First-principles data

Crystal & Symmetry & Theory & Conduction-band effective mass [m_0] \\
\hline
monoclinic NdAgP4O12 & P2_1/c & DFT-r2SCAN & 0.63 \\
C8H11ClCoN3O5P & C2/m & r²SCAN+rVV10 & 23.00 \\
tetragonal MnGaTaO6 & P4_2nm & r²SCAN+U & 1.00 \\
cubic EuSc2O4 & Fd-3m & DFT-r2SCAN & 0.84 \\
triclinic C5H6AgN3O3 & P1 & r²SCAN+rVV10 & 3.10 \\
orthorhombic K3Mg2Br7 & Cmmm & r²SCAN+rVV10 & 0.40 \\
CaTiF6 & Fm-3m & DFT-r2SCAN & 7.80 \\
triclinic Li6Zn3(BO3)4 & P-1 & DFT-r2SCAN & 0.58 \\
tetragonal Rb4ScSbCl12 & P4/mmm & r²SCAN+rVV10 & 1.60 \\
monoclinic Ba2CaCuNi2F14 & Cc & r²SCAN+U & 23.00 \\
SrMgZnF6 & P-31c & DFT-r2SCAN & 0.56 \\
CaLaAgS3 & Cmcm & DFT-r2SCAN & 1.20 \\